CaMnP4O12 (C2/c) was studied in r2SCAN+U, where its modulus of rigidity (G) equals 27.1 GPa, its Young's modulus of elasticity equals 68.8 GPa, its Poisson's coefficient ν equals 0.27, its density equals 2.83 g/cm3, its bulk modulus of elasticity equals 48.1 GPa and its universal anisotropy index A^U equals 1.5. Within r2SCAN, RbNdP4O12 (P21/c, No. 14) (remark: 4f levels left out) is found to have a calculated electronic band gap of 6.34 eV.